cyclo[C(CHCH3)CHCHCHCH] adsorbed on Ni-terminated δ-Ni2Si(100) (axes b < a < c) by rev-vdW-DF2 -> smallest bond length between C of the adsorbate and Ni of the surface 2.03 angstrom, longest intra-adsorbate C-C bond length 1.51 angstrom
CH on Ni(111) by rev-vdW-DF2 -> smallest bond length between C of the adsorbate and Ni of the surface 1.83 angstrom, intramolecular C–H bond length of the adsorbed species 1.10 angstrom
C2H4 on Al/Ni-terminated NiAl(110) with 4.3 preadsorbed CN per nm², 0.94 nm² cell by rev-vdW-DF2 (remark: the search may have missed a lower arrangement of the layer) -> smallest bond length between C of the adsorbate and Ni of the surface 2.08 angstrom, largest C-H bond length inside the adsorbate 1.10 angstrom, intramolecular C–C bond length of the adsorbed species 1.42 angstrom